DFT results

In2O3 in the amorphous state, O atom (bonded to 3 In at 2.05 to 2.15 Å), defect-free quenched configuration #1
functional: r²SCAN
remark: such values missed their lab check; a learned potential made the glass
NQCC C_Q for ¹⁷O: 5.22 MHz
quadrupolar asymmetry parameter η_Q: 0.32

gaseous Y(vinyl)Cl2, name: dichloro(vinyl)yttrium
functional: binary-encounter-Bethe (BEB) theory on Hartree-Fock orbitals with an ωB97M-V threshold
remark: not checked against measurements; Hartree-Fock's electronic state may differ from DFT's
peak electron-impact TICS: 15.0 Å²
electron energy at the ionization cross section maximum: 70 eV